First-principles data

According to r2SCAN meta-GGA, a Ga atom (bonded to 4 O; 2.61 Å from the defect) at an O vacancy (charge +2; the missing O was bonded to 1 Ga and 3 Zn; nearest metals Zn at 2.0 Å, Zn at 2.4 Å, Zn at 2.6 Å, Ga at 2.6 Å and Zn at 3.0 Å) in amorphous ternary oxide containing gallium and zinc in a mole ratio of 1 to 5 (remark: such values missed their lab check; a learned potential made the glass) has a ⁷¹Ga quadrupolar coupling constant C_Q of 25.4 MHz and an EFG asymmetry parameter η of 0.22.
At the HSE06 hybrid DFT level, Ca on Al's site next to Zn on Al's site in wurtzite AlN (P63mc) (charge -1, spin 1/2, about Cs symmetry, nucleus: N with 3 Al at 1.84 to 1.86 Å and 1 Zn at 1.99 Å, 3.08 Å from the atom with the most spin, mean of 2 alike) shows a p-projected spin magnetization within the atom's PAW sphere of 0.019 electrons.